Simulation summary

- Ta₃Ag (Cmmm, No. 65), pressurized to 8 GPa: LDA density of states within about 0.2 eV of the Fermi level 0.696 states/eV per atom, mean Fermi velocity 4.516 10⁵ m/s